According to MACE-MPA-0 (machine-learned potential), HgCdMg2Se4 [Pm] (+0.5% biaxial strain in the (100) plane) has an E_strain of 0.248 meV per atom and a direction-averaged in-plane stress σip (positive for tension) of 0.263 GPa.
According to CHGNet 0.3.0 (machine-learned potential), ordered Sn0.25Si0.75 [R-3m] (+3% biaxial strain in the (0001) plane, other dimensions held) has an E_strain of 15.04 meV per atom and a direction-averaged in-plane stress σip (positive for tension) of 3.620 GPa.
At the r2SCAN+SOC level, Al4NSb3 [I-42m] (+3% uniaxial strain along [110]) shows an E_strain of 6.538 meV per atom and a tension-positive uniaxial stress of 2.977 GPa.
According to MACE-MPA-0 (machine-learned potential), Y2CuZnAs2O2 [P-4m2] (+2.4% biaxial strain in the (110) plane) has an E_strain of 8.858 meV per atom and a direction-averaged in-plane stress σip (positive for tension) of 3.444 GPa.
According to PET-OMat-S+D3(BJ) (machine-learned potential), CsCl-type KH [Pm-3m] (+2.4% biaxial strain in the (001) plane) has an E_strain of 3.653 meV per atom and a direction-averaged in-plane stress σip (positive for tension) of 1.242 GPa.
According to SevenNet-0+D3(BJ) (machine-learned potential), Ga2In2S3Se [Cm] (+2% biaxial strain in the (100) plane) has an E_strain of 6.024 meV per atom and a direction-averaged in-plane stress σip (positive for tension) of 1.876 GPa.
At the PBEsol level, scheelite-type CaMoO4 [I41/a] (+2% uniaxial strain along [001]) shows an E_strain of 1.567 meV per atom and a tension-positive uniaxial stress of 1.934 GPa.
At the GFN1-xTB (tight binding) level, PbSe2 [I4/mcm] (+1.5% biaxial strain in the (001) plane) shows an E_strain of 4.584 meV per atom and a direction-averaged in-plane stress σip (positive for tension) of 2.119 GPa.
At the PET-OMAD-S (machine-learned potential) level, D0a Cu3Ti (-3% uniaxial strain along [010], other dimensions held) shows an E_strain of 7.464 meV per atom and a tension-positive uniaxial stress of -6.514 GPa.
At the LDA level, antifluorite Li2O (+2.4% biaxial strain in the (110) plane) shows an E_strain of 5.401 meV per atom and a direction-averaged in-plane stress σip (positive for tension) of 4.417 GPa.
At the PBEsol level, CdMgRb2F6 [Fm-3m] (+1.5% biaxial strain in the (001) plane) shows an E_strain of 2.726 meV per atom and a direction-averaged in-plane stress σip (positive for tension) of 1.869 GPa.
At the GFN1-xTB (tight binding) level, zinc-blende BP [F-43m] (-2.4% uniaxial strain along [001]) shows an E_strain of 5.620 meV per atom and a tension-positive uniaxial stress of -6.223 GPa.
At the SCAN level, Mg2CdZnO4 [P-4m2] (+1% biaxial strain in the (001) plane) shows an E_strain of 0.893 meV per atom and a direction-averaged in-plane stress σip (positive for tension) of 1.017 GPa.
According to HSEsol, ordered Ge0.5Si4.5C [Pmm2] (+0.8% uniaxial strain along [100]) has an E_strain of 0.667 meV per atom and a tension-positive uniaxial stress of 1.573 GPa.
At the MACE-MPA-0 (machine-learned potential) level, NbBaP2O8 [C2/m] (+1.5% uniaxial strain along [100]) shows an E_strain of 0.590 meV per atom and a tension-positive uniaxial stress of 0.808 GPa.
At the PBEsol level, YNaSeTe [I212121] (-0.8% biaxial strain in the (001) plane) (remark: doubtful: it relaxed to a cell whose proportions differ from the given one's by over 8%) shows an E_strain of 0.926 meV per atom and a direction-averaged in-plane stress σip (positive for tension) of -0.582 GPa.
At the BLYP level, ferroelectric orthorhombic ZrO2 (+1.2% shear strain between [001] and [010]) shows an E_strain of 0.393 meV per atom and a shear stress of 0.872 GPa.
At the MS2 level, CsH2I [Pmmn] (+0.8% biaxial strain in the (001) plane) shows an E_strain of 0.161 meV per atom and a direction-averaged in-plane stress σip (positive for tension) of 0.120 GPa.
According to PBEsol, CaBa2O3 [C2/c] (+3.6% shear strain between [001] and [010]) has an E_strain of 1.881 meV per atom and a shear stress of 0.840 GPa.
According to MEAM (force field), Pt2Mo [Immm] (+0.8% biaxial strain in the (100) plane) has an E_strain of 2.363 meV per atom and a direction-averaged in-plane stress σip (positive for tension) of 3.058 GPa.
At the MACE-MPA-0 (machine-learned potential) level, AlScCs2Te4 [C2] (+3% biaxial strain in the (001) plane) shows an E_strain of 3.718 meV per atom and a direction-averaged in-plane stress σip (positive for tension) of 0.412 GPa.
According to optPBE-vdW, In2GaTe2Se [P-3m1] (+3% biaxial strain in the (11-20) plane, other dimensions held) has an E_strain of 12.57 meV per atom and a direction-averaged in-plane stress σip (positive for tension) of 2.231 GPa.
At the PBEsol level, GaAl2P3 [P3m1] (-3.6% biaxial strain in the (0001) plane, other dimensions held) shows an E_strain of 38.45 meV per atom and a direction-averaged in-plane stress σip (positive for tension) of -8.946 GPa.
According to TM, In2LiSbTe2 [I-4m2] (-0.75% biaxial strain in the (110) plane) has an E_strain of 0.511 meV per atom and a direction-averaged in-plane stress σip (positive for tension) of -0.281 GPa.
According to PBEsol, AlIrTiMg [F-43m] (+1.6% biaxial strain in the (001) plane) has an E_strain of 3.915 meV per atom and a direction-averaged in-plane stress σip (positive for tension) of 2.714 GPa.
According to PBEsol, Al2In2PAs3 [P-4m2] (+2% biaxial strain in the (110) plane, other dimensions held) has an E_strain of 8.655 meV per atom and a direction-averaged in-plane stress σip (positive for tension) of 2.707 GPa.
According to rVV10, GaIn3Se2S2 [R3m] (+1.5% uniaxial strain along [11-20]) has an E_strain of 1.113 meV per atom and a tension-positive uniaxial stress of 0.851 GPa.
At the PBEsol level, Au2Pt [C2/m] (-1.2% uniaxial strain along [100]) (remark: doubtful) shows an E_strain of 0.575 meV per atom.
At the r2SCAN level, TiSi3C4 [P3m1] (+0.8% uniaxial strain along [0001]) shows an E_strain of 0.961 meV per atom and a tension-positive uniaxial stress of 3.569 GPa.
According to r2SCAN, zinc-blende GaSb [F-43m] (+2.4% biaxial strain in the (111) plane, other dimensions held) has an E_strain of 13.02 meV per atom and a direction-averaged in-plane stress σip (positive for tension) of 2.809 GPa.
At the SCAN+rVV10 level, GeSi2 [P-3m1] (+1.5% biaxial strain in the (0001) plane) shows an E_strain of 5.728 meV per atom and a direction-averaged in-plane stress σip (positive for tension) of 3.084 GPa.
At the PBEsol level, GaBiO3 [Pcca] (+1.5% biaxial strain in the (010) plane, other dimensions held) shows an E_strain of 3.468 meV per atom and a direction-averaged in-plane stress σip (positive for tension) of 2.591 GPa.